The reaction C3H9Si* + H2O → C3H10OSi + H* at a full inhibitor layer of (dimethylamino)trimethylsilane (bound by SiMe3(NMe2) + H* → SiC3H9* + C2H7N; 0.7 per nm²) on model SiOCH: methylated a-SiO2, 2.8 Si-CH3 nm⁻², 1.4 OH nm⁻² (1.45 nm² supercell) was studied in optB88-vdW//r2SCAN+rVV10 (remark: r2SCAN+rVV10 missed its lab check on layers' densities and losses; one patch of a glass that a learned potential made; the slab may have a lower form), where its barrier height measured from the adsorbed state equals 1.39 eV, its energy of the transition state with respect to the separated reactants equals 1.05 eV, its reaction energy from the separated reactants to the adsorbed products equals -0.46 eV, its energy of the separated products relative to the separated reactants equals 0.61 eV and its energy of desorption of the volatile product equals 1.08 eV.
Within HSE06-D3(BJ)//r2SCAN+rVV10, the reaction SiH3Cl(g) → SiH3* + Cl* (dissociative adsorption) at the two atoms of the upper terrace's last dimer (bare Si and bare Si) on otherwise H-covered Si(001)-2×1 with rebonded SB steps (4.73 nm² cell) (remark: r2SCAN+rVV10 missed its lab check on barriers) is found to have a ΔE‡ (from the adsorbed state) of 0.13 eV, an ETS − E(separated reactants) of -0.28 eV, a reverse barrier of 2.17 eV and an energetic span of the reaction path (largest rise from any state to a later one) of 0.13 eV.